DFT results

a-InGaZnO₄ (cooling rate 270 K/ps), O atom (bonded to 2 In and 2 Zn; 2.79 Å from the defect) at interstitial H (charge +1; as a hydroxyl; nearest metals Zn at 2.4 Å, In at 2.6 Å, Ga at 2.6 Å, In at 2.8 Å and In at 2.9 Å) by DFT-r2SCAN (remark: such values missed their lab check; a learned potential made the glass) → quadrupole coupling C_Q of ¹⁷O -0.90 MHz, field-gradient asymmetry η 0.86
RuCl₂(CO)₂ on the (0001) surface of ruthenium by rev-vdW-DF2 → net Bader charge on the adsorbate -1.10 e, work function change on adsorption (one adsorbate per 1.02 nm²) 0.30 eV, highest harmonic wavenumber of the adsorbate 1790 cm-1
amorphous In-Ga-Zn-O (In:Ga:Zn = 2:3:1), In atom (bonded to 6 O; 3.04 Å from the defect) at interstitial H (charge -1; as a hydroxyl; nearest metals Zn at 2.5 Å, Ga at 2.6 Å, In at 2.8 Å, In at 2.9 Å and In at 3.0 Å) by DFT-r2SCAN (remark: such values missed their lab check, which had only other elements; a learned potential made the glass; metals trap two of the electrons, and in HSE06 such forms are almost never as stable as charge +1; includes a lasting rearrangement of the glass) → quadrupole coupling C_Q of ¹¹⁵In -197 MHz, field-gradient asymmetry η 0.80
hydroxylated HfO₂ (monoclinic) (1̄11), 2.3 terminal + 2.3 bridging OH/nm^2, reaction O-H* + Si(nPr)Cl3 → O-Si(nPr)Cl2* + HCl (first ligand exchange), 1.31 nm² simulation cell by HSE06-D3(BJ)//r²SCAN+rVV10 (remark: not checked against measurements; that state lies past the path's highest saddle) → adsorption energy before reaction (negative if bound) -1.59 eV
adsorbate-free Mo(110), F atom (bonded to Hf) of intact adsorbed HfF4, adsorbed at a surface density of 0.89 × 10¹⁴ per cm² by r²SCAN+rVV10 → bond length F-Hf 1.90 Å, height above the adsorbate-free surface's top heavy atom 3.9 Å
Al(CH3)3 adsorbed on Al-terminated θ-CuAl2(001) precovered with 1.6 acac per nm², 1.83 nm² cell, acac: acetylacetonate by RPBE//rev-vdW-DF2 (remark: the same calculation in rev-vdW-DF2 missed its lab check on clean surfaces; the surface itself rearranges; the clean surface's cell may differ in width; it binds differently on the clean surface) → change in adsorption energy from the clean surface (positive if weaker) 0.28 eV
phenol adsorbed on Si(100)-(2×1), with one H on each dimer atom, non-dissociative adsorption, θ = 0.85 nm⁻² by r²SCAN+rVV10 → net Bader charge on the adsorbate -0.01 e, vacuum level shift on adsorption 0.06 eV
gaseous GeCl2(CO)⁻, doublet, anion of: carbonyldichlorogermanium by ωB97X-D3(BJ) → Ge-Cl distance (center to ligand) 2.283 Å, Ge-C distance 2.230 Å, smallest C-Ge-Cl angle 92 degrees, largest C-Ge-Cl angle 93 degrees, Cl-Ge-Cl angle 99 degrees
NH₂/NH-terminated β-Si₃N₄(0001) (6.0 NH₂ nm⁻², 6.0 NH nm⁻²), reaction N-H* + AlMe3 → N-AlMe2* + CH4 (first ligand exchange), 1.50 nm² simulation cell by transition-state theory on RPBE//r²SCAN+rVV10 (remark: r2SCAN+rVV10 missed its lab check on barriers) → log10 of the rate constant of crossing the barrier in s⁻¹ (from the adsorbed state, 400 °C) 4.9
zirconium silicate [I4₁/amd], interstitial lithium (Liᵢ), Δμi = 0 for all elements, relative to the elemental phases by rev-vdW-DF2 with HSE06 band edges (remark: a lower state may be missing; not checked against measurements) → formation energy with Fermi level in mid gap -1.24 eV, most stable charge with Fermi level in mid gap 1 e
reaction Ni(Me-amd)* → Ni* + Me-amd* on Ni/Si-terminated NiSi(111), Me-amd: N,N'-dimethylacetamidinate by optB88-vdW//rev-vdW-DF2 (remark: this method puts whole depositions too far uphill) → reaction energy (each species adsorbed separately) -0.06 eV
combined attack of HF and H₃O⁺ on SiF₃–OB(OH)₂ with Si–O bond rupture in water (molecular model of borosilicate glass), 1 M pre-complexed etchant, +3 explicit H2O, associative route, alternative to the lowest route found by ωB97M-V/C-PCM//B3LYP-D4 (remark: this method missed its lab check) → Gibbs energy barrier at 25 °C (largest rise from the reactants or any minimum reached first) 68.1 kJ/mol